Computed values

HISS predicts that a neutral cobalt antisite on the germanium site (next to 3 Co, 2 Ge and 6 Pd) in PdCoGe (space group P-62m) (27 atoms per supercell) (remark: not the ground state) has a density of states within about 0.4 eV of the Fermi energy of 0.241 states/eV per atom, a spin polarization near EF of -16.28 %, a total spin moment ms of the cell of 18.22 μ_B and a largest atomic spin magnetic moment of 1.965 μ_B.
HSE06 gives Zr2Si (dizirconium silicide) (space group P31m) a density of states within about 0.4 eV of the Fermi energy of 0.520 states/eV per atom.